trigonal Pb3Se2Te(11-20) surface (P-3m1), 8.8 Å thick film
functional: r2SCAN meta-GGA
calculated band gap: 1.33 eV

fergusonite lutetium orthoniobate (C2/c), Gd_{Lu} defect, 1 out of 4
functional: DFT (PBEsol)
substitution energy: -0.01 eV